First-principles data

1. AbbA CaB-stacked parallel CdCl₂-on-GaSe heterobilayer, stacking listed bottom to top, anions in uppercase, layers strained to a common in-plane lattice constant: rev-vdW-DF2 (remark: not checked against measurements; sensitive to the choice of valence shells) energy relative to AbbA BcA stacking -1.05 meV per unit cell, interlayer spacing between the facing atomic planes 3.105 Å
2. SnSSe (S-Sn-Se from the bottom) on GaSe bilayer in AbbA CaB stacking, stacking listed bottom to top, anions in uppercase, layers strained to a common in-plane lattice constant: rev-vdW-DF2 (remark: not checked against measurements; sensitive to the choice of valence shells) energy relative to AbbA BcA stacking 9.33 meV per unit cell, interlayer spacing between the facing atomic planes 3.056 Å